Computed values

P4ON6 [Pnnm] by r2SCAN meta-GGA => wavenumber shift per unit pressure of the highest-lying mode 4.7 cm-1/GPa, γi of the highest-frequency mode 0.52, lowest mode Grüneisen parameter γi, excluding modes below 50 cm-1 -8.7, bulk modulus of elasticity 159 GPa
KY3F10 [Fm-3m] by r2SCAN meta-GGA => first-neighbor distance r(Y–F) 2.20 Å, first-neighbor distance r(K–F) 2.76 Å
monazite-type lanthanum orthoarsenate, electrons by r2SCAN with spin–orbit coupling => S (600 K, doping 1e+18 cm⁻³) -525 μV K⁻¹, S (600 K, doping 1e+19 cm⁻³) -330 μV K⁻¹, S (600 K, doping 1e+20 cm⁻³) -154 μV K⁻¹, S (600 K, doping 1e+21 cm⁻³) -41 μV K⁻¹
indium(I) fluoride (InF) [P4/nmm, no. 129] by r2SCAN with spin–orbit coupling (remark: The undoped crystal's own electrons and holes change the coefficient by 10 μV/K or more up to 10²¹ per cm³ at 300 K, up to 10²¹ at 600 K and up to 10²¹ at 900 K, and the second set's often at heavier doping and lower temperature too. Those values, of which some even have their sign reversed, hang on the overlap, and on giving electrons and holes the same relaxation time. r2SCAN can close a real gap. HSE06 gives these bands no gap) => thermoelectric power of the undoped crystal at 300 K with density-of-states scattering -6 μV K⁻¹, thermoelectric power of the undoped crystal at 600 K with density-of-states scattering -12 μV K⁻¹, thermoelectric power of the undoped crystal at 900 K with density-of-states scattering -17 μV K⁻¹
HgBeTe2 [Pmc21] by r2SCAN meta-GGA => powder SHG coefficient 57.8 pm/V, d_max for E(2ω) ∥ E(ω) 113 pm/V, Miller's delta 0.102 pm/V
CsOsCl6 [R-3m] by r2SCAN+rVV10 (remark: has imaginary modes) => wavenumber of the most imaginary phonon mode -37 cm^-1, phonon cutoff frequency 377 cm^-1
Li8CoO6 [P6_3cm, no. 185] by r2SCAN+U => magnetization M 0.3 μB per atom
Y4Al4O11 [P1], holes by HSE06 with spin–orbit coupling => S (600 K, doping 1e+18 cm⁻³) 633 μV K⁻¹, S (600 K, doping 1e+19 cm⁻³) 434 μV K⁻¹, S (600 K, doping 1e+20 cm⁻³) 237 μV K⁻¹, S (600 K, doping 1e+21 cm⁻³) 61 μV K⁻¹
barium boride (BaB6) [Pm-3m, no. 221] by HSE06 with spin–orbit coupling => undoped electrical conductivity over relaxation time at 300 K 0.0016 ×10¹⁸ per Ω m s, undoped electrical conductivity over relaxation time at 600 K 0.20 ×10¹⁸ per Ω m s, undoped electrical conductivity over relaxation time at 900 K 1.3 ×10¹⁸ per Ω m s
stannic sulfide (SnS2) [R-3m, no. 166], holes by r2SCAN with spin–orbit coupling => maximum power factor divided by relaxation time at 300 K 22 ×10¹⁰ W/(m K² s), maximum power factor divided by relaxation time at 600 K 48 ×10¹⁰ W/(m K² s), maximum power factor divided by relaxation time at 900 K 73 ×10¹⁰ W/(m K² s)
Sr2AlSiP [P2_1/m, no. 11] by r2SCAN with spin–orbit coupling (remark: The undoped crystal's own electrons and holes change the coefficient by 10 μV/K or more up to 10¹⁸ per cm³ at 600 K and up to 10¹⁹ at 900 K, and the second set's often at heavier doping and lower temperature too. Those values hang on the gap, and on giving electrons and holes the same relaxation time. r2SCAN usually makes a gap too narrow. HSE06 gives these bands a gap of 0.73 eV) => thermoelectric power of the undoped crystal at 300 K with density-of-states scattering 611 μV K⁻¹, thermoelectric power of the undoped crystal at 600 K with density-of-states scattering 326 μV K⁻¹, thermoelectric power of the undoped crystal at 900 K with density-of-states scattering 223 μV K⁻¹
Ba2BiInS5 [Cmc2_1, no. 36], electrons by r2SCAN with spin–orbit coupling => S (300 K, doping 1e+18 cm⁻³) -574 μV K⁻¹, S (300 K, doping 1e+19 cm⁻³) -376 μV K⁻¹, S (300 K, doping 1e+20 cm⁻³) -181 μV K⁻¹, S (300 K, doping 1e+21 cm⁻³) -32 μV K⁻¹
chalcopyrite-type zinc germanium diphosphide by r2SCAN meta-GGA => max. EO coefficient rij 3.00 pm/V, maximum n³r 103 pm/V, maximum electro-optic figure of merit n³r/ε (ε along the field) 8.46 pm/V
Sr5Se4S [I4/mmm, no. 139], 600 K by r2SCAN+rVV10 => 50% quantile of the κL-weighted phonon frequency distribution 65 cm^-1, 90% quantile of the κL-weighted phonon frequency distribution 119 cm^-1
KBaPS4 [Pnma, no. 62] by r2SCAN and r2SCAN+rVV10 => static dielectric constant 8
Ga3AsTeSe2 [Cm, no. 8], electrons by HSE06 with spin–orbit coupling => maximum power factor divided by relaxation time at 300 K 2.5 ×10¹⁰ W/(m K² s), maximum power factor divided by relaxation time at 600 K 8.6 ×10¹⁰ W/(m K² s), maximum power factor divided by relaxation time at 900 K 18 ×10¹⁰ W/(m K² s)
ZnBe2Se3 [Cc, no. 9] by r2SCAN meta-GGA => refractive index for light polarized at θ = 39° from z and φ = 180° from x 2.410, refractive index nb (E ∥ b) 2.421, refractive index for light polarized at θ = 51° from z and φ = 0° from x 2.428
Ag2CdSnTe2Se2 [Fmm2], electrons by r2SCAN with spin–orbit coupling (remark: The undoped crystal's own electrons and holes change the coefficient by 10 μV/K or more up to 10¹⁸ per cm³ at 300 K, up to 10¹⁹ at 600 K and up to 10¹⁹ at 900 K, and the second set's often at heavier doping and lower temperature too. Those values hang on the gap, and on giving electrons and holes the same relaxation time. r2SCAN usually makes a gap too narrow. HSE06 gives these bands a gap of 0.35 eV) => maximum power factor divided by relaxation time at 300 K 2.0 ×10¹⁰ W/(m K² s), maximum power factor divided by relaxation time at 600 K 7.9 ×10¹⁰ W/(m K² s), maximum power factor divided by relaxation time at 900 K 17 ×10¹⁰ W/(m K² s)
Ag2CdSnSeS3 [Cm, no. 8] by r2SCAN+rVV10 and r2SCAN (remark: signs depend on the cell's orientation) => piezoelectric tensor component e31 0.28 C/m2, piezoelectric tensor component e32 -0.31 C/m2, piezoelectric tensor component e33 -0.02 C/m2, piezoelectric tensor component e35 0.01 C/m2
BaZn3Sn4O12 [Im-3, no. 204], 300 K by r2SCAN meta-GGA => 50% quantile of the κL-weighted phonon frequency distribution 82 cm^-1, 90% quantile of the κL-weighted phonon frequency distribution 210 cm^-1
SrPt2As2 [P4/nmm, no. 129] by r2SCAN meta-GGA => first-neighbor distance r(Pt–As) 2.51 Å, first-neighbor distance r(Sr–As) 3.33 Å
Ca2Ga2Se2S3 [P-3m1, no. 164], 600 K by r2SCAN+rVV10 => κL 4.5 W m⁻¹ K⁻¹, kL (no isotope scattering) 4.5 W m⁻¹ K⁻¹, lattice thermal conductivity of a polycrystal with 100 nm grains 3.4 W m⁻¹ K⁻¹, phonon thermal diffusivity Dph 2.6 mm²/s, ρc_v 1.69 MJ/(m³ K), heat-capacity-weighted anharmonic phonon linewidth as a percentage of frequency 2.5
calcium scandium silicate garnet by r2SCAN meta-GGA => phonon cutoff frequency 995 cm^-1, phonon band center 442 cm^-1, Debye temperature from the first moment of the phonon density of states 848 K, largest phonon DOS gap 185 cm^-1, zero-point vibrational energy 82.3 meV per atom, isochoric specific heat capacity (298 K) 0.708 kJ/(kg K)
zhangpeishanite (barium fluoride chloride) by r2SCAN meta-GGA => strongest infrared line wavenumber 206 cm^-1, maximum IR mode intensity 243 km/mol, infrared intensity sum 587 km/mol, frequency of the highest polar LO mode 337 cm^-1
CuMnTeS [R3m, no. 160], 300 K by r2SCAN meta-GGA (remark: metallic, and in good metals electrons carry most of the heat; the lattice part leaves out scattering by electrons, so may be too high) => κL 5.7 W m⁻¹ K⁻¹, kL (no isotope scattering) 5.8 W m⁻¹ K⁻¹, lattice thermal conductivity of a polycrystal with 100 nm grains 3.2 W m⁻¹ K⁻¹, phonon thermal diffusivity Dph 3.4 mm²/s, ρc_v 1.68 MJ/(m³ K), heat-capacity-weighted anharmonic phonon linewidth as a percentage of frequency 1.9
DyAgTe2 [P-421m], electrons by HSE06 hybrid DFT => S (600 K, doping 1e+18 cm⁻³) -593 μV K⁻¹, S (600 K, doping 1e+19 cm⁻³) -397 μV K⁻¹, S (600 K, doping 1e+20 cm⁻³) -215 μV K⁻¹, S (600 K, doping 1e+21 cm⁻³) -92 μV K⁻¹
BaSrO2 [R-3m], electrons by r2SCAN with spin–orbit coupling => S (300 K, doping 1e+18 cm⁻³) -519 μV K⁻¹, S (300 K, doping 1e+19 cm⁻³) -323 μV K⁻¹, S (300 K, doping 1e+20 cm⁻³) -143 μV K⁻¹, S (300 K, doping 1e+21 cm⁻³) -37 μV K⁻¹
EuSbO4 [P2_1/c, no. 14] by r2SCAN meta-GGA => mean vibrational wavenumber of the Eu sublattice 138 cm^-1, mean vibrational wavenumber of the Sb sublattice 240 cm^-1, mean vibrational wavenumber of the O sublattice 439 cm^-1
half-Heusler ErAuSn [F-43m] by HSE06 hybrid DFT => thermoelectric power of the undoped crystal at 300 K with density-of-states scattering 72 μV K⁻¹, thermoelectric power of the undoped crystal at 600 K with density-of-states scattering 37 μV K⁻¹, thermoelectric power of the undoped crystal at 900 K with density-of-states scattering 26 μV K⁻¹
Al5O3N3 [Pmm2, no. 25], 600 K by r2SCAN meta-GGA => phononic part of the thermal conductivity for heat flow along the crystallographic a axis 57 W m⁻¹ K⁻¹, κ_lat (b axis) 15 W m⁻¹ K⁻¹, κph ∥ c 26 W m⁻¹ K⁻¹
Cd2As3I [C2/c, no. 15], 600 K by r2SCAN+rVV10 => frequency below which phonons contribute 50% of κL in 100 nm grains 28 cm^-1, frequency below which phonons contribute 90% of κL in 100 nm grains 123 cm^-1
SrCaTeSe [R3m, no. 160] by r2SCAN+rVV10 and r2SCAN (remark: signs depend on the cell's orientation) => piezoelectric tensor component e15 0.05 C/m2, piezoelectric tensor component e22 -0.06 C/m2, piezoelectric tensor component e31 0.05 C/m2, piezoelectric tensor component e33 0.00 C/m2